DFT results

compound & symmetry & theory & result \\
\hline
TiTa$_{3}$B$_{2}$N$_{2}$ & No. 59 & r²SCAN & bulk modulus K 309 GPa \\
Ti4VMn6Co & R-3m & r²SCAN & magnetization M 0.88 μB per atom \\